Computed values

AlVNa2O4 (space group C2/m, No. 12), magnetic ordering: ferromagnetic | DFT (LDA) | calculated band gap: 0.00 eV
Au4MnO4 (space group I-42m), +0.75% uniaxial strain along [001] | MACE-MPA-0 (machine-learned potential) | energy relative to the unstrained cell: 0.111 meV/atom | uniaxial stress, positive in tension: 0.291 GPa